Calculated properties

formula, symmetry, case, method, remark, result
CeC2 (cerium carbide), -, "(110) slab, around 10 angstroms thick, outermost cerium swapped out for lanthanum", r²SCAN, -, WF 2.50 eV
intermetallic MgPdGa, No. 62, "(100) face, slab thickness = 11.6 Å", LDA, -, DOS near EF (about ±0.2 eV) 0.396 states/eV per atom
FrLuS2, P63/mmc, "(11-20) surface, 6.0 Å film", HSE, -, electron affinity 1.60 eV
thortveitite-type Sc2Ge2O7, C2/m, "(110) surface, 5.1 Å film", LDA, -, ionisation energy 7.42 eV
In7AlAs8 (indium aluminum arsenide), No. 119, "Sn on the In site (site 2 of 2), 1/14 substitution", HLE17, -, calculated E_gap (HOMO-LUMO) 0.000 eV
TaAs (tantalum arsenide), No. 109, "Be on the As site, 1/18 substitution", r²SCAN+rVV10+SOC, doubtful: it includes the strain energy of another functional's geometry, ΔE_sub 3.07 eV
KPbF2Br, No. 15, -, r²SCAN, -, unit cell dimension a 5.992 Å; b 13.06 Å; lattice parameter c 5.789 Å
SnSi3C, No. 8, "neutral Sn vacancy (4-fold site), 30-atom supercell, elemental reference states", r²SCAN, -, formation energy E_f -0.38 eV